r2SCAN+rVV10 run on orthorhombic BiZnCa2Sb in Cmc21 finished: mean phonon frequency (Ca) = 156 cm-1, mean phonon frequency (Zn) = 122 cm-1, mean phonon frequency (Bi) = 73 cm-1, mean phonon frequency (Sb) = 112 cm-1
r2SCAN+rVV10 run on rhombohedral HfP2S6 in R3 finished: mean phonon frequency (Hf) = 115 cm-1, mean phonon frequency (P) = 414 cm-1, mean phonon frequency (S) = 252 cm-1
r2SCAN run on triclinic NbLi8O6 in P-1 finished: mean phonon frequency (Li) = 444 cm-1, mean phonon frequency (Nb) = 230 cm-1, mean phonon frequency (O) = 397 cm-1
r2SCAN run on cubic MgSi23 in Pm-3n finished: mean phonon frequency = 309 cm-1, Debye temperature of the mean phonon frequency = 593 K, widest phonon gap = 0 cm-1, zero point energy = 57.5 meV/atom, isochoric specific heat at 298 K = 0.728 J/(g K)
r2SCAN run on cubic NbO in Pm-3m finished: mean phonon frequency = 323 cm-1, Debye temperature of the mean phonon frequency = 620 K, widest phonon gap = 97 cm-1, zero point energy = 60.1 meV/atom, isochoric specific heat at 298 K = 0.367 J/(g K) [experimental value: Debye temperature 657 K (ordered defect NaCl, calorimetric, extrapolated to 0 K)]
r2SCAN run on orthorhombic NiFe2 in Cmcm finished: mean phonon frequency (Fe) = 217 cm-1, mean phonon frequency (Ni) = 193 cm-1
r2SCAN run on cubic Mg6SiO8 in Fm-3m finished: mean phonon frequency (Mg) = 355 cm-1, mean phonon frequency (Si) = 497 cm-1, mean phonon frequency (O) = 491 cm-1
r2SCAN run on monoclinic RhLa2CaO6 in P21/c finished: mean phonon frequency = 303 cm-1, Debye temperature of the mean phonon frequency = 581 K, widest phonon gap = 26 cm-1, zero point energy = 56.3 meV/atom, isochoric specific heat at 298 K = 0.395 J/(g K)
r2SCAN run on hexagonal V3S4 in P63/m finished: mean phonon frequency = 249 cm-1, Debye temperature of the mean phonon frequency = 478 K, widest phonon gap = 28 cm-1, zero point energy = 46.4 meV/atom, isochoric specific heat at 298 K = 0.545 J/(g K)
r2SCAN run on NiCr2Se4 in C2/m finished: mean phonon frequency (Ni) = 142 cm-1, mean phonon frequency (Cr) = 215 cm-1, mean phonon frequency (Se) = 159 cm-1
r2SCAN run on YSc3O6 in Ia-3 finished: mean phonon frequency (Y) = 200 cm-1, mean phonon frequency (Sc) = 285 cm-1, mean phonon frequency (O) = 422 cm-1
r2SCAN+rVV10 run on monoclinic Sn3GeS4 in Pm finished: mean phonon frequency (Sn) = 95 cm-1, mean phonon frequency (Ge) = 126 cm-1, mean phonon frequency (S) = 209 cm-1
r2SCAN+U run on monoclinic ScVP2O8 in C2/m finished: mean phonon frequency (Sc) = 260 cm-1, mean phonon frequency (V) = 292 cm-1, mean phonon frequency (P) = 641 cm-1, mean phonon frequency (O) = 524 cm-1
r2SCAN run on rhombohedral Cr2BaK2O8 in R-3m finished: mean phonon frequency (K) = 125 cm-1, mean phonon frequency (Ba) = 81 cm-1, mean phonon frequency (Cr) = 449 cm-1, mean phonon frequency (O) = 423 cm-1
r2SCAN+rVV10 run on rhombohedral SnHfO3 in R-3 finished: mean phonon frequency (Hf) = 158 cm-1, mean phonon frequency (Sn) = 135 cm-1, mean phonon frequency (O) = 422 cm-1
r2SCAN run on α-Y2Si2O7 finished: mean phonon frequency (Y) = 181 cm-1, mean phonon frequency (Si) = 589 cm-1, mean phonon frequency (O) = 493 cm-1
r2SCAN+U run on O'3-NiNaO2 finished: mean phonon frequency (Na) = 241 cm-1, mean phonon frequency (Ni) = 295 cm-1, mean phonon frequency (O) = 444 cm-1
r2SCAN+rVV10 run on triclinic PdB2S4O16 in P-1 finished: mean phonon frequency (Pd) = 188 cm-1, mean phonon frequency (B) = 819 cm-1, mean phonon frequency (S) = 681 cm-1, mean phonon frequency (O) = 554 cm-1
r2SCAN run on monoclinic CoCu4Ge2S7 in C2 finished: mean phonon frequency (Cu) = 122 cm-1, mean phonon frequency (Co) = 176 cm-1, mean phonon frequency (Ge) = 195 cm-1, mean phonon frequency (S) = 277 cm-1
r2SCAN+rVV10 run on orthorhombic Ba3BAsS7 in Pnma finished: mean phonon frequency (Ba) = 79 cm-1, mean phonon frequency (B) = 627 cm-1, mean phonon frequency (As) = 232 cm-1, mean phonon frequency (S) = 221 cm-1
r2SCAN+U run on columbite-(Mn) (Nb2MnO6) finished: mean phonon frequency (Mn) = 186 cm-1, mean phonon frequency (Nb) = 251 cm-1, mean phonon frequency (O) = 438 cm-1
r2SCAN run on monoclinic BiLaSrBaO6 in Pc finished: mean phonon frequency (Ba) = 100 cm-1, mean phonon frequency (Sr) = 158 cm-1, mean phonon frequency (La) = 122 cm-1, mean phonon frequency (Bi) = 159 cm-1, mean phonon frequency (O) = 348 cm-1
r2SCAN+U run on triclinic VSc2CaO6 in P1 finished: mean phonon frequency (Ca) = 234 cm-1, mean phonon frequency (Sc) = 280 cm-1, mean phonon frequency (V) = 302 cm-1, mean phonon frequency (O) = 420 cm-1
r2SCAN+rVV10 run on BaCuSb in P63/mmc finished: mean phonon frequency = 105 cm-1, Debye temperature of the mean phonon frequency = 202 K, widest phonon gap = 0 cm-1, zero point energy = 19.6 meV/atom, isochoric specific heat at 298 K = 0.226 J/(g K)